Computed values

low-density amorphous InGaZnO4 (4.75 g/cm³), O atom (neighbours Zn at 1.89 Å (which has 3 O), Ga at 1.92 Å (4 O), Ga at 2.13 Å (5 O), In at 2.22 Å (5 O); 1.81 Å from the defect) at an O vacancy (charge +2; the missing O was bonded to 1 In, 1 Ga and 2 Zn; nearest metals Zn at 2.0 Å, Ga at 2.1 Å, Zn at 2.1 Å, In at 2.9 Å and Zn at 3.1 Å), 1 eV broadening, energy scale calibrated to ZnO's measured peak / LAK with a full core hole on r2SCAN geometries (remark: such values missed their lab check; a learned potential made the glass) / O K-edge XANES peak energy (peak 5 of 5): 545.0 eV